V_O near the a-HfO2/1L-WS2 interface, at a depth of 6.1 Å in amorphous HfO2 from interface 1, 3-fold coordinated by Hf by HSE06+D3(BJ) (remark: one site in one model; one charge is only metastable; this method missed its lab check) -> vertical level above valence band of monolayer WS2 (charge 0 to +1) 1.57 eV, Franck-Condon relaxation energy in charge state +1 after the vertical transition from 0 1.16 eV, mass-weighted displacement ΔQ between charge states +1 and 0 7.0 amu^½ Å